Simulation summary

Al(hfac)Cl2 adsorbed on Al-terminated θ-CuAl2(001), hfac: hexafluoroacetylacetonate | rev-vdW-DF2 | closest Cl(ads)–Al(surf) contact 2.65 Å | closest O(ads)–Al(surf) contact 1.96 Å | closest C(ads)–Al(surf) contact 2.21 Å | d_max(Al-Cl) within the adsorbate 2.17 Å | d_max(Al-O) within the adsorbate 1.85 Å | d_max(O-C) within the adsorbate 1.48 Å
MoO2Cl2 on an initially clean (10-10) surface of AlN, 1.08 intact molecules per nm² | r2SCAN+rVV10 (remark: partly dissociated, with a bond stretched by over 18%; at best metastable, as a reacted form is lower in r2SCAN+rVV10) | shortest bond length between an Cl atom of the adsorbate and an Al atom of the surface 2.18 Å | shortest bond length between an Mo atom of the adsorbate and an N atom of the surface 1.94 Å | shortest bond length between an O atom of the adsorbate and an Al atom of the surface 1.84 Å | largest change in molybdenum-chlorine bond length on adsorption 0.551 Å | largest change in molybdenum-oxygen bond length on adsorption 0.102 Å
AlMe2Cl adsorbed on bare α-Al2O3(1-102), coverage 0.82 per nm², intact | r2SCAN+rVV10 | shortest bond length between an Cl atom of the adsorbate and an Al atom of the surface 2.33 Å | shortest bond length between an C atom of the adsorbate and an Al atom of the surface 2.12 Å | shortest bond length between an Al atom of the adsorbate and an O atom of the surface 1.91 Å | largest change in aluminum-chlorine bond length on adsorption 0.252 Å | largest change in aluminum-carbon bond length on adsorption 0.204 Å